Computed values

Q: What does PBE give for a Br_S center (site 2 of 2) in alpha-NaS (P-62m, No. 189) (8.33% Br)?
A: The theoretical widest gap near the Fermi level is 0.560 eV and the theoretical gap between filled and empty levels is 0.000 eV.

Task: estimate the PBEsol result for orthorhombic BeCdHg2Zn4Se4Te4 (Fmm2, No. 42).
Answer: electron effective mass 0.06 electron masses

Q: What does r2SCAN give for the (001) facet of B20 MnGe (7.1 Å film) (remark: doubtful: it includes the strain energy of another functional's geometry)?
A: The surface energy is 1.04 J/m².

Q: What does PET-MAD-S 1.6 (machine-learned potential) give for rhombohedral Sr2F3Cl (R3m, No. 160)?
A: The formation energy is -3.88 eV per atom.

Q: What does PW91 give for monoclinic Al6AsP2Sb3 (Cm, No. 8) (remark: doubtful: it includes the strain energy of another functional's geometry)?
A: The energy of mixing from Al2AsSb and Al2PSb in the R3m structure is -0.488 meV/atom.

Task: estimate the PBEsol result for a Vac_In⁰ center (site 2 of 2) in rhombohedral ordered Sc0.4In0.4Al0.2N (R3m, No. 160) (40-atom cell) (remark: doubtful).
Answer: net spin moment of the cell 0.364 μB and largest spin moment on one atom 0.130 μB

Q: What does PBEsol give for the (11-20) facet of wurtzite AlAs (P6_3mc, No. 186) (6.0 Å film)?
A: The theoretical band gap is 0.93 eV.
When bulk AlAs (F-43m) is measured, the band gap is 2.17 eV (300 K).

Q: What does LDA give for a nanosheet of rhombohedral GeBi2Se4 (R3m, No. 160) (1 layer) (remark: doubtful)?
A: The work function is 6.00 eV.